When monoclinic InGaAl2P3N (space group Pm, monoclinic) is calculated with LDA (remark: doubtful: it includes the strain energy of another functional's geometry), the E<sub>mix</sub> (ref. InGaAl<sub>2</sub>N<sub>4</sub> and InGaAl<sub>2</sub>P<sub>4</sub>, both Pm) is 132.8 meV/atom.